Simulation summary

| Crystal | Case | Theory | Remark | Result |
|---|---|---|---|---|
| reaction Ir(MeCp)(chd)* → Ir(cyclo[CH2CHCHCHCHCH])(MeCp)* + H* on Ir(211) precovered with 7.7 NH per nm² | 1.82 nm² cell, chd: 1,3-cyclohexadiene | harmonic transition-state theory on RPBE//rev-vdW-DF2 | an adsorbate's ring lies on the surface, and has nearly left its metal; the barrier may be far too high, as the path may not begin at the reactant's lowest pose; the barrier may be too low, as DFT didn't follow the whole path; DFT didn't follow the whole path; may be too fast, as any rise to the separated fragments isn't counted; the reactant is unbound in this method, so this means little | log10 k_fwd (s⁻¹) at 200 °C -1.3; log10 k_fwd (s⁻¹) at 300 °C 1.4; log10 k_fwd (s⁻¹) at 400 °C 3.2 |
| reaction Ru(CH2CHCH2)2(cod)* → Ru(cyclo[CCH2CH2CHCHCH2CH2CH])(CH2CHCH2)2* + H* on Ru(0001) precovered with 7.5 NH per nm² | 1.59 nm² cell, cod: 1,5-cyclooctadiene | harmonic transition-state theory on r2SCAN+rVV10//rev-vdW-DF2 | the same calculation in rev-vdW-DF2 missed its lab check on clean surfaces' barriers; the layer has a lower arrangement that the search missed; may be too fast, as any rise to the separated fragments isn't counted | log10 k_fwd (s⁻¹) at 200 °C 2.2; log10 k_fwd (s⁻¹) at 300 °C 4.1; log10 k_fwd (s⁻¹) at 400 °C 5.4; log10 γ (reaction probability per gas-phase collision with the surface, no blocking by the layer, 300 °C) -4.1 |
| fluorine-assisted abstraction HCOOH* + F* → HCOO* + HF* on Rh(111) precovered with 9.9 F per nm² | A = 1.01 nm² | harmonic transition-state theory on r2SCAN+rVV10//rev-vdW-DF2 | the same calculation in rev-vdW-DF2 missed its lab check on clean surfaces' barriers; only an estimate, as no saddle converged; the slab's lower magnetic state isn't used | log10 of the forward rate constant in site⁻¹ s⁻¹ at 200 °C and unit coverages 6.8; log10 of the forward rate constant in site⁻¹ s⁻¹ at 300 °C and unit coverages 7.7; log10 of the forward rate constant in site⁻¹ s⁻¹ at 400 °C and unit coverages 8.4 |
| HCHO* → CH2* + O* on Mo(110) precovered with 8.9 Cl/nm² | A = 1.12 nm² | harmonic transition-state theory on RPBE//rev-vdW-DF2 | the layer rearranges into a higher form than its reference, and a lower one may exist; the reactant is unbound in this method, so this means little | log10 k_fwd (s⁻¹) at 200 °C 7.0; log10 k_fwd (s⁻¹) at 300 °C 8.0; log10 k_fwd (s⁻¹) at 400 °C 8.8 |